{"compound": "Nb5Se4", "space_group": "I4/m", "method": "r2SCAN", "shear elastic modulus [GPa]": 54.5, "E [GPa]": 142, "lateral contraction ratio ν": 0.31, "ρ [g/cm3]": 7.60, "inverse volume compressibility [GPa]": 122, "universal anisotropic index": 1.6}
{"compound": "LiNdP4N8", "space_group": "Pnma", "method": "r2SCAN", "B/G": 1.59, "longitudinal sound velocity vL [km/s]": 8.57, "vt [km/s]": 5.01, "mean sound velocity vm [km/s]": 5.56, "Debye temperature [K]": 739, "minimum lattice contribution to the thermal conductivity [W/m-K]": 2.1}